Computed values

Crystal	Space group	Case	Theory	Remark	Result
SrPdAs	P63/mmc	point defect Co_Pd, 1 of 8 replaced	WC	doubtful	density of electronic states g(E) within roughly 0.4 eV on either side of the Fermi level 0.545 states/eV per atom
EuMoO4	C2/c	point defect P_O, 1 of 16 replaced	PBEsol	-	net μ_spin per cell 27 Bohr magnetons; maximum atom-resolved spin moment 6.516 Bohr magnetons
Sc8C3N	R-3m	-	HSE03	-	density of electronic states g(E) within roughly 0.4 eV on either side of the Fermi level 0.401 states/eV per atom
WMo3Se4Te4	Cm	-	HSE06+D3	-	average layer-to-layer distance 6.773 angstrom
Ag2SnS2Se	Cmc21	-	PET-MAD-S 1.6 (machine-learned potential)	without LO-TO splitting	top zone-centre optical mode 347 1/cm
Pd4AuZn5	P4/mmm	(110)-oriented surface, 4.1 Å slab	PBEsol	-	density of electronic states g(E) within roughly 0.2 eV on either side of the Fermi level 0.408 states/eV per atom
chalcopyrite CdGeAs2	I-42d	point defect N_As, 1 of 16 replaced	r²SCAN	-	substitution energy E_sub 1.23 eV
Ca2Al3Si4	P21	La substituting for Ca (site 1 of 2), 1 in 8	SCAN+rVV10	-	density of electronic states g(E) within roughly 0.4 eV on either side of the Fermi level 0.360 states/eV per atom
SrHOBr	P63mc	(11-20)-oriented surface, 10.4 Å slab	MS-PBEl	doubtful: it includes the strain energy of another functional's geometry	surface energy σ 0.32 J m⁻²
Mo4S4SeTe3	Cm	neutral point defect Te_Mo (next to 4 S and 2 Te), relative to the pure elements, supercell of 24 atoms	r2SCAN+rVV10	doubtful: it includes the strain energy of another functional's geometry	energy of formation 5.22 eV
Ca2Pt3InGa4	P-4m2	neutral point defect V_Pt (8-fold site), relative to the pure elements, supercell of 30 atoms	SCAN+rVV10	doubtful: it includes the strain energy of another functional's geometry	energy of formation 1.86 eV
GeSi2	I41/amd	(110)-oriented surface, film thickness: 9.6 Å, termination: H	HSE06	-	electron affinity (EA) 3.43 eV